Compound	Symmetry	System	Method	Remark	E_vac − EF [eV]	measured
ZrLiSiP	No. 129	(100) facet, slab thickness = 5.3 Å	LDA	-	4.32	-
FeMnCaAs2	No. 119	(100) facet, slab thickness = 3.8 Å	PBEsol	-	4.34	-
PdPtTe4	No. 14	(001) facet, slab thickness = 9.9 Å	PBEsol	-	4.52	-
MoS2	-	In substituting for Mo in a sheet, 1 in 12	PBE	-	5.58	-
Mo2Ti2CN	No. 119	(100) facet, slab thickness = 6.3 Å	LDA	-	3.88	-
NiAs-type chromium antimonide	-	(10-10) facet, slab thickness = 7.0 Å	r2SCAN	-	5.06	-
NiPtGeSi	-	slab model of the (010) surface, t ≈ 12 Å, outermost Pt atoms replaced with Pd	WC	-	4.37	-
GaInS3	No. 12	(001) facet, slab thickness = 21.0 Å	LDA	-	5.71	-
Sc3Cd	P63/mmc	(0001) surface, 13.0 Å film	WC	-	3.72	-
ReSTe	No. 216	(001) facet, slab thickness = 15.3 Å	RPBE	-	4.60	-
W2CO	No. 156	(11-20) facet, slab thickness = 5.9 Å	PBE	-	4.30	-
Al2Mg	No. 164	(0001) facet, slab thickness = 14.3 Å	LDA	-	4.05	-
tungsten phosphide	No. 109	(110) facet, slab thickness = 3.4 Å	WC	-	4.56	-
ordered W0.5Mo0.5Te2	No. 31	nanosheet, 3-layer stack	r2SCAN+SOC	-	4.48	-
B2CTe	-	Sb_Te in a sheet, 25% Sb substitution	PBE	doubtful	3.10	-
FeB-type TiSi	Pnma	(100) surface, 13.1 Å film	vdW-DF-C09	-	2.84	-
face-centered cubic platinum	-	(001) facet, slab thickness = 11.9 Å	LDA	-	6.09	Pt (fcc, Fm-3m): work function = 5.65 eV (polycrystal)
In3Mg	No. 139	(100) facet, slab thickness = 6.9 Å	PBE+D3(BJ)	-	3.97	-
VHf3Se8	No. 12	nanosheet, 1L nanosheet	PBE+D3(BJ)	doubtful	5.23	-
δ′-NbN	P63/mmc	(11-20) surface, 4.4 Å film	PBE	-	3.62	NbN (phase not stated): work function = 3.92 eV
ordered PtGe0.5Si0.5	-	slab model of the (010) surface, slab thickness of about 12 Å, surface indexed in the ordered cell	optB88-vdW	-	4.89	-
R8 silicon	-	(10-11) facet, H-terminated 19.6 Å slab	PBE	-	4.08	-
In2ScYN4	No. 12	(010) facet, slab thickness = 8.3 Å	PBEsol	-	3.88	-
TaNbW2O8	Cmm2	(010) surface, 3.5 Å film	PBE	-	5.13	-